Computed values

formula, symmetry, case, functional, density of states within about 0.2 eV of the Fermi level [states/eV per atom]
AuInSb, P3m1, "(11-20) slab, 8.1 Å film", DFT-LDA, 0.507